Nb3Cu (Cmmm), on the lattice of Nb3Pd / DFT-HSE06 / calculated band gap: 0.00 eV
CsK3GaI5 (P1) / DFT-PBEsol / largest normal-mode wavenumber at the simulation cell's Brillouin-zone center: 118.7 cm⁻¹ / ΔE_mix vs. I4 K4GaI5 and I4 Cs4GaI5: 10.35 meV per atom